{"formula": "tetragonal Ag₂Pd₅Te", "sg": "I4mm", "case": "[001] axis strained uniaxially by +1.2%", "xc": "DFT-r2SCAN", "density of states N(E) averaged over approximately EF ± 0.2 eV [states/eV per atom]": 0.406, "ΔE vs. the undeformed cell [meV atom⁻¹]": 0.522, "σ (uniaxial, tension positive) [GPa]": 0.741}
{"formula": "hexagonal CuGeLa", "sg": "P6̄m2", "case": "ε_biax = +1.5% in the (0001) plane", "xc": "DFT-PBEsol", "lowest ω_opt(Γ) (< 0 if imaginary) [cm⁻¹]": 100.3}
{"formula": "monoclinic ordered CuGa₀.₅Al₀.₅TeSe", "sg": "C2", "xc": "LDA+U", "calculated minimum direct energy gap [eV]": 0.632}
{"formula": "monoclinic AgCo₄Ni₃", "sg": "C2/m", "xc": "SevenNet-l3i5 (machine-learned potential)", "K0 [GPa]": 193}
{"formula": "In5B3As5Sb3", "sg": "R3m", "xc": "DFT-PBEsol", "density of states N(E) averaged over approximately EF ± 0.4 eV [states/eV per atom]": 0.250}
{"formula": "rhombohedral ordered In₀.₅Ga₀.₅P₀.₇₅As₀.₂₅", "sg": "R3m", "xc": "PET-OMAD-S (machine-learned potential)", "E_form [eV atom⁻¹]": -0.26}
{"formula": "cubic AlCuGaPt", "sg": "F4̄3m", "xc": "DFT-PBEsol", "volume [Å³/atom]": 13.8}
{"formula": "hexagonal Br₃Lu", "sg": "P6₃/m", "xc": "DFT-HSE06", "calculated electronic band gap [eV]": 4.47}
{"formula": "rhombohedral P₂Zn", "sg": "R3m", "observed": "P2Zn (phase not stated): formation enthalpy = -101.7 kJ/mol, or -0.3513 eV/atom (298 K, relative to white phosphorus)", "xc": "rev-vdW-DF2", "E_form [eV atom⁻¹]": 0.14}
{"formula": "hexagonal Nb₄Zn₃", "sg": "P6/mmm", "xc": "mBEEF", "remark": "doubtful", "density of states N(E) averaged over approximately EF ± 0.2 eV [states/eV per atom]": 0.595}
{"formula": "Pb3S2Te", "sg": "P-3m1", "case": "P3m1 order with 17% unlike pairs", "xc": "DFT-PBEsol", "E_form [eV atom⁻¹]": -0.48}
{"formula": "monoclinic Cl₄Cs₂O₂U", "sg": "C2/m", "case": "ε_biax = +1.5% in the (001) plane", "xc": "MGGAC", "remark": "doubtful", "harmonic mean of the directional hole effective masses [m_e]": 5.734}